First-principles data

We ran r2SCAN on the potassium zirconium nitride K11Zr26N39 (P-1, #2) (remark: the magnetic order is undecided) and found that its magnetic moment is 0.0 μB per atom. We ran r2SCAN on the strontium cobalt oxide SrCo2O4 (Pnma, #62) (remark: the magnetic order is undecided) and found that its magnetic moment is 0.0 μB per atom. When K3RaSrBi3S8 (R-3m, #166) is calculated with r2SCAN+rVV10, the magnetic moment is 0.0 μB per atom. We ran r2SCAN on CoFe23SbS47 (Pm, #6) and found that its magnetic moment is 0.0 μB per atom.